DFT results

Compound	Symmetry	System	Method	Remark	Isotropic ²⁷Al hyperfine coupling a [MHz]	Axial ²⁷Al hyperfine coupling b (A∥ = a + 2b) [MHz]
α-Al2O3	R-3c	Ir on Al's site, charge -3, spin 1/2, about C1 symmetry, nucleus: Al with 6 O at 1.84 to 1.97 Å, 4.44 Å from the atom with the most spin	DD-PBE0 on HSE06 geometries	this charge is never the stable one; the isotropic part lacks core polarization	21.4	1.46
aluminum nitride (AlN)	-	Si–vacancy complex (SiAl–VN), charge -1, spin 1/2, about Cs symmetry, nucleus: Al with 4 N at 1.89 to 1.91 Å, 3.33 Å from the atom with the most spin, mean of 2 alike	PBEsol on HSE06 geometries	the isotropic part lacks core polarization	20.5	1.14